Pt$_{6}$CuSn intermetallic (space group Fm$\bar{3}$m) | r²SCAN | calculated density: 18.22 g/cm³ | formation energy with respect to competing phases: 30 meV per atom | atomization energy per atom: 5.39 eV atom⁻¹ | electronic DOS g(E$_{F}$): 0.84 per eV per atom
magnesium titanium nitride (MgTi$_{3}$N) (space group Pm$\bar{3}$m) | r²SCAN | calculated density: 4.14 g/cm³ | formation energy with respect to competing phases: 97 meV per atom | atomization energy per atom: 4.89 eV atom⁻¹ | electronic DOS g(E$_{F}$): 0.59 per eV per atom
Th2Ni2Hg (space group P4/mbm) | r²SCAN | volume: 21.3 A^3/atom
BaBS$_{3}$ (space group P1) | r²SCAN+rVV10 | bulk elastic modulus: 31 GPa
kappa-phase Hf$_{9}$Mo$_{4}$Si, (11$\bar{2}$0) slab | r²SCAN | surface formation energy: 2.27 J m⁻²
LaMg$_{5}$Zn$_{2}$ intermetallic (space group Immm), (103) slab | r²SCAN | r2SCAN molecular adsorption energy of H$_{2}$: -0.13 eV
platinum tin telluride (PtSnTe) (space group Pca2$_{1}$) | r²SCAN | magnetic moment per atom: 0.00 Bohr magnetons per atom
Lu$_{11}$Y$_{12}$ZrO$_{26}$(O$_{2}$)$_{11}$ (space group P1) | r²SCAN (remark: the magnetic order is undecided) | magnetic moment per atom: 0.01 Bohr magnetons per atom
thallium silver sulfide (TlAgS) (space group Pnma) | HSE06 with spin-orbit coupling where it matters, averaged at 300 K, over all directions | HSE06 mean hole effective mass m$_{h}$*: 0.71 m₀
TlTeS (space group P21/c) | HSE | theoretical smallest valence-to-conduction band separation at the same k-point: 0.62 eV
Ni$_{2}$Te$_{3}$O$_{8}$ (space group C2/c), (111) slab | the study of adsorption in HSE06+D4 (starting from r²SCAN's structures) | HSE06-D4 adsorption energy of CO: 0.04 eV | HSE06-D4 adsorption energy of H$_{2}$O: -0.79 eV | ΔE$_{ad}$(CO) − ΔE$_{ad}$(H$_{2}$O) from D4-corrected HSE06: 0.83 eV
Li2SrI4 (space group C2/m) | r²SCAN+rVV10 | shear modulus: 5 GPa | elastic modulus: 13 GPa
Cd$_{3}$PCl$_{3}$ (space group P$\bar{3}$m1) | HSE (remark: or more) | HSE06 hole effective mass along the heaviest direction: 50 m₀
Ta$_{3}$O$_{6}$N (space group Cm) | HSE | theoretical smallest valence-to-conduction band separation at the same k-point: 3.73 eV | theoretical band-gap energy (incl. SOC): 3.34 eV
lithium cadmium gallium sulfide (LiCd$_{2}$GaS$_{4}$) (space group I$\bar{4}$2m) | r²SCAN+rVV10 | shear modulus: 19 GPa | elastic modulus: 51 GPa
Y3Ni2Cu9 (space group Immm) | r²SCAN (remark: −1.38 eV and −1.92 eV on other faces) | adsorption energy of OH calculated with the r²SCAN functional: -2.19 eV
ScNb4C4 (space group I4/m), (310) surface | r²SCAN | surface formation energy: 1.98 J m⁻²
cubic molybdenum monocarbide (space group Fm$\bar{3}$m) | r²SCAN | calculated density: 8.65 g/cm³ | atomization energy per atom: 6.46 eV atom⁻¹ | electronic DOS g(E$_{F}$): 0.583 per eV per atom [experimental value: density 9.15 g/cm³ (fcc)]
elpasolite Cs$_{2}$NaYBr$_{6}$ (space group Fm$\bar{3}$m) | r²SCAN+rVV10 | calculated density: 4.04 g/cm³ | formation energy with respect to competing phases: -11 meV per atom | atomization energy per atom: 3.70 eV atom⁻¹ [experimental value: Cs2NaYBr6 (Fm-3m): density 3.9 g/cm³ (Ce-doped)]
Sr$_{3}$Ge$_{2}$O$_{7}$ (space group P2$_{1}$/c) | HSE | theoretical VBM–CBM gap: 5.29 eV
lanthanum copper oxide (LaCu$_{2}$O$_{4}$) (space group C2/c) | r²SCAN | theoretical smallest valence-to-conduction band separation at the same k-point: 0.48 eV
TaW (space group Fd-3m), interstitial Ni | r²SCAN (remark: sensitive to the k-mesh) | Ni–host binding energy for a single guest atom: -5.03 eV
potassium silver hafnium telluride (KAgHfTe$_{3}$) (space group P2$_{1}$/m) | HSE | theoretical VBM–CBM gap: 0.69 eV
BaGd2CuO5 (space group Pnma) | r²SCAN | max. atomic moment: 6.86 μ_B | volume magnetization μ$_{0M}$: 0.00 T | lowest energy among non-FM spin configurations, referenced to FM: -8 meV per magnetic atom